Calculated properties

[r²SCAN+rVV10 with HSE06 band edges] P-43m Cu3TaSe4(110) on Cmcm InBr(110) (remark: this method missed its lab check): ΔEc (Cu3TaSe4 relative to InBr) = 0.26 eV
[r²SCAN] Sn4Au3CaBa2 [P-4m2]: Ranganathan–Ostoja-Starzewski anisotropy index = 0.10
[r²SCAN] Al4Ru5Ge [P4/mmm]: lowest of the three principal unscreened plasma energies = 6.36 eV, lowest plasmon energy = 23.10 eV, width of the energy range where the principal components of Re ε differ in sign = 0.00 eV
[HSE06 + SOC] fibrous red phosphorus, electrons as charge carriers: 300 K Seebeck coefficient when doped to 1e+21 carriers per cubic centimeter = -69 uV/K
[r²SCAN] Ga11AuBa [C2/m]: principal EFG component Vzz at the Au site = 4.10 ×10²¹ V/m², EFG asymmetry parameter η at the Au site = 0.48, Au quadrupolar coupling magnitude = 54.2 MHz, highest NQR transition frequency for Au = 28.1 MHz
[HSE06] Cs6AlS4 [P63mc]: calculated minimum direct band gap = 1.05 eV
[r²SCAN with HSE06 band edges] BaZn2P2O8 [P21/c], Ba antisite on the Zn site, Wyckoff position 4e (0.43, 0.07, 0.71), at the chemical potential limit most favorable to the defect: defect formation energy at mid-gap = 1.62 eV
[r²SCAN] AuGd [Cmcm], 197Au Mössbauer spectrum: ΔEQ(Au) = 2.02 mm/s, principal EFG component Vzz at the Au site = 19.0 ×10²¹ V/m², EFG asymmetry parameter η at the Au site = 0.15
[r²SCAN] carbon (C) [Fd-3m], substitutional As impurity neighboring a substitutional Ge impurity: pairing energy (> 0 is attractive) for (As_C-Ge_C)^0 from As_C^0 + Ge_C^0 = -1.94 eV
[r²SCAN+rVV10] In2Se3-tet/PbBi2Te4 van der Waals heterostructure: interlayer dipole step = -0.007 eV
[r²SCAN + SOC] In5Co2Ti4 [P2/m]: Co orbital moment for magnetization along [0.41 0 1] = 0.042 μB, Co orbital moment for magnetization along [1 0 −0.21] = 0.034 μB
[r²SCAN] K3YB2O6 [Pnnm], absolute temperature 300 K: κL,a = 0.97 W/mK, κL,c = 1.3 W/mK
[r²SCAN] Au2CoZr6 [P-62m]: Au quadrupolar coupling magnitude = 410 MHz, highest NQR transition frequency for Au = 205 MHz
[r²SCAN+rVV10] PaY2Cs3Se6 [C2/m]: average Cs Bader charge = 0.74 e, average Y Bader charge = 1.92 e, average Pa Bader charge = 2.03 e, average Se Bader charge = -1.35 e
[r²SCAN+rVV10] AuCeBr6 [C2/m], 197Au Mössbauer spectrum: ΔEQ(Au) = 0.22 mm/s, principal EFG component Vzz at the Au site = 2.06 ×10²¹ V/m², EFG asymmetry parameter η at the Au site = 0.44
[r²SCAN] IrY5Se4 [I4/mmm]: principal EFG component Vzz at the Ir site = 31.8 ×10²¹ V/m², EFG asymmetry parameter η at the Ir site = 0.00, Ir quadrupolar coupling magnitude = 628 MHz, highest NQR transition frequency for Ir = 314 MHz
[r²SCAN] a-Al2O3 on a Ge substrate (remark: a learned potential made the glass; this method failed its lab check): dielectric layer mass density = 3.015 g/cm^3, electronic dielectric constant of the gate insulator = 2.713
[r²SCAN shifted to the HSE06 gap] IrZnSr3O6 [C2/c]: 589 nm absorption coefficient due to k-conserving transitions = 30 per μm
[r²SCAN+rVV10 shifted to the HSE06 gap] C20H12F4N2 [P21/c]: Vd = 5.7
[r²SCAN+rVV10] PaMgNa2Se4 [P2/m]: average atomic basin volume of sodium from Bader analysis = 9.5 Å³, average atomic basin volume of magnesium from Bader analysis = 6.4 Å³, average atomic basin volume of protactinium from Bader analysis = 21.0 Å³, average atomic basin volume of selenium from Bader analysis = 37.7 Å³
[r²SCAN+rVV10] ZnCd4Se5 [R3m]: per-axis rms displacement of Cd atoms from equilibrium at 0 K = 0.048 Å, per-axis rms displacement of Zn atoms from equilibrium at 0 K = 0.051 Å, per-axis rms displacement of Se atoms from equilibrium at 0 K = 0.046 Å
[r²SCAN+rVV10] bismuth triiodide (BiI3) [P-31m]: rms displacement of Bi along c at 298 K = 0.159 Å, rms thermal displacement of Bi atoms normal to the c axis at 298 K = 0.143 Å, rms thermal displacement of I atoms normal to the c axis at 298 K = 0.167 Å
[r²SCAN] Lu3Si5 in contact with ZnO(000-1): interface energy E_int = -4.45 J m⁻²
[r²SCAN] IrCoCa2N2 [Pmmm], 193Ir Mössbauer spectrum: ΔEQ(Ir) = -8.93 mm/s, principal EFG component Vzz at the Ir site = -57.9 ×10²¹ V/m², EFG asymmetry parameter η at the Ir site = 0.03
[r²SCAN] AuSnAs2 [C2/m]: principal EFG component Vzz at the Au site = -20.6 ×10²¹ V/m², EFG asymmetry parameter η at the Au site = 0.57, Au quadrupolar coupling magnitude = 273 MHz, highest NQR transition frequency for Au = 144 MHz
[r²SCAN] PtPd4Nb2 [C2/m]: principal EFG component Vzz at the Pt site = -22.3 ×10²¹ V/m², EFG asymmetry parameter η at the Pt site = 0.01
[r²SCAN + SOC] Co2BaN2 [I4/mcm]: MCA constant = 0.062 MJ/m³, magnetic anisotropy ΔE = 0.016 meV per magnetic atom
[r²SCAN + SOC] Sn2Mg2Ba [P4/nmm], electrons as charge carriers (remark: The undoped crystal's own electrons and holes change the coefficient by 10 μV/K or more up to 10²⁰ per cm³ at 300 K, up to 10²⁰ at 600 K and up to 10²¹ at 900 K, and the second set's often at heavier doping and lower temperature too. Those values, of which some even have their sign reversed, hang on the overlap, and on giving electrons and holes the same relaxation time. r2SCAN can close a real gap. HSE06 gives these bands no gap): 600 K Seebeck coefficient when doped to 1e+18 carriers per cubic centimeter = 3 uV/K, 600 K Seebeck coefficient when doped to 1e+19 carriers per cubic centimeter = 3 uV/K, 600 K Seebeck coefficient when doped to 1e+20 carriers per cubic centimeter = 3 uV/K
[r²SCAN+rVV10] Bi3AuNi [P21/m]: principal EFG component Vzz at the Au site = -10.5 ×10²¹ V/m², EFG asymmetry parameter η at the Au site = 0.04
[r²SCAN] IrTiSc [Pnma]: principal EFG component Vzz at the Ir site = 28.8 ×10²¹ V/m², EFG asymmetry parameter η at the Ir site = 0.36, Ir quadrupolar coupling magnitude = 569 MHz, highest NQR transition frequency for Ir = 290 MHz
[r²SCAN] Au2RhCa6 [P-62m], 197Au Mössbauer spectrum: ΔEQ(Au) = 0.16 mm/s, principal EFG component Vzz at the Au site = 1.54 ×10²¹ V/m², EFG asymmetry parameter η at the Au site = 0.00
[r²SCAN] Pt2PdNi2 [C2/m]: principal EFG component Vzz at the Pt site = -1.61 ×10²¹ V/m², EFG asymmetry parameter η at the Pt site = 0.51